First-principles data

We ran r²SCAN + transition-state theory with a kT/h prefactor on an O vacancy near the interface of SiO2 on polar GaN surfaces (1.2 Å into the amorphous SiO2 from interface 1, the Ga face, (0001), of GaN against SiO2, total charge 0, reaction: the O vacancy + H2 → 2 H on its cations) (remark: one path at one site in one model; more than one step, with one saddle converged; not checked against measurements) and found that its log10 of the ZPE-corrected forward rate constant in s⁻¹ at 125 °C is -8.3, its log10 of the ZPE-corrected forward rate constant in s⁻¹ at 400 °C is 0.6, its zero-point-corrected log10 of the reverse reaction rate in s⁻¹ at 125 °C is -18.6 and its zero-point-corrected log10 of the reverse reaction rate in s⁻¹ at 400 °C is -5.5. When a near-interface Si dangling bond with three O back-bonds at SiO2/Si-strained Si0.5Ge0.5(001) (3.6 Å into the amorphous SiO2 from interface 2, total charge 0, reaction: Si-F + H2O → Si-OH + HF) is calculated with HSE06 + transition-state theory with a kT/h prefactor (remark: one path at one site in one model; not checked against measurements), the log10 of the ZPE-corrected forward rate constant in s⁻¹ at 125 °C is -1.6 and the log10 of the ZPE-corrected forward rate constant in s⁻¹ at 400 °C is 4.6. We ran HSE06 + transition-state theory with a kT/h prefactor on an In DB (neighbors: 2 P, 1 O) near the Al2O3/InP(001) interface (In-terminated InP) (0.4 Å into the InP from interface 2, the lower cation-terminated (001) face of InP against Al2O3, total charge 0, reaction: In• + HCl → In-Cl + H) (remark: one path at one site in one model; the dangling bond's spin starts on another atom; the released atom ends up bonded, not free; may include a change elsewhere in the stack; not checked against measurements) and found that its log10 of the ZPE-corrected forward rate constant in s⁻¹ at 125 °C is 10.8, its log10 of the ZPE-corrected forward rate constant in s⁻¹ at 400 °C is 11.9, its zero-point-corrected log10 of the reverse reaction rate in s⁻¹ at 125 °C is -5.9 and its zero-point-corrected log10 of the reverse reaction rate in s⁻¹ at 400 °C is 2.0. We ran HSE06 + transition-state theory with a kT/h prefactor on a near-interface Si-N bond in nitrided SiO2 on Si(001) (1.5 Å into the amorphous SiO2 from interface 1, total charge 0, reaction: Si-N + NH3 → Si-NH2 + H-N) (remark: one path at one site in one model; not checked against measurements) and found that its log10 of the ZPE-corrected forward rate constant in s⁻¹ at 125 °C is 3.1, its log10 of the ZPE-corrected forward rate constant in s⁻¹ at 400 °C is 7.4, its zero-point-corrected log10 of the reverse reaction rate in s⁻¹ at 125 °C is 8.0 and its zero-point-corrected log10 of the reverse reaction rate in s⁻¹ at 400 °C is 10.2. When an O vacancy near the interface of Al2O3 on cation-terminated In0.5Ga0.5As(001) (2.0 Å into the amorphous Al2O3 from interface 1, the upper cation-terminated (001) face of In0.5Ga0.5As against Al2O3, total charge 0, reaction: the O vacancy + H2 → 2 H on its cations) is calculated with r²SCAN + transition-state theory with a kT/h prefactor (remark: one path at one site in one model; not checked against measurements), the log10 of the ZPE-corrected forward rate constant in s⁻¹ at 125 °C is 4.2, the log10 of the ZPE-corrected forward rate constant in s⁻¹ at 400 °C is 8.0, the zero-point-corrected log10 of the reverse reaction rate in s⁻¹ at 125 °C is -9.2 and the zero-point-corrected log10 of the reverse reaction rate in s⁻¹ at 400 °C is 0.1. When a regular Al-O bond near the interface of Al2O3-covered GaAs(001) (As-terminated) (2.7 Å into the amorphous Al2O3 from interface 1, the upper As-terminated (001) face of GaAs against Al2O3, total charge 0, reaction: Al-O + H2 → Al-H + H-O) is calculated with RPBE + transition-state theory with a kT/h prefactor (remark: one path at one site in one model; the bonds that change differ from those named; not checked against measurements), the log10 of the ZPE-corrected forward rate constant in s⁻¹ at 125 °C is -1.7, the log10 of the ZPE-corrected forward rate constant in s⁻¹ at 400 °C is 4.5, the zero-point-corrected log10 of the reverse reaction rate in s⁻¹ at 125 °C is 6.6 and the zero-point-corrected log10 of the reverse reaction rate in s⁻¹ at 400 °C is 9.4. When a regular Si-O bond near the interface of HfO2/nitrided SiO2 on Si(001) (1.4 Å into the amorphous SiO2 from interface 2, the first interface of SiO2 with HfO2, total charge 0, reaction: among the atoms of Si-O + a free H atom, a step that breaks Hf-O and Hf-O and forms Hf-O, Hf-O, Hf-O and O-H) is calculated with HSE06 + transition-state theory with a kT/h prefactor (remark: one path at one site in one model; a more direct path may be much lower; the path may cross electronic states; may include a change elsewhere in the stack; not checked against measurements), the log10 of the ZPE-corrected forward rate constant in s⁻¹ at 125 °C is -3.1 and the log10 of the ZPE-corrected forward rate constant in s⁻¹ at 400 °C is 3.7. We ran r²SCAN + transition-state theory with a kT/h prefactor on an unsaturated Ge bond with Ge_2Si back-bonds near the SiO2/Si0.25Ge0.75(001) interface, Si0.25Ge0.75 being strain-free (0.5 Å into the Si0.25Ge0.75 from interface 2, total charge -1, reaction: Ge-H + H in a bond of the channel → bare Ge + H2) (remark: one path at one site in one model; the bonds that change differ from those named; the same calculation in HSE06 missed its lab check) and found that its log10 of the ZPE-corrected forward rate constant in s⁻¹ at 125 °C is 0.5 and its log10 of the ZPE-corrected forward rate constant in s⁻¹ at 400 °C is 5.8.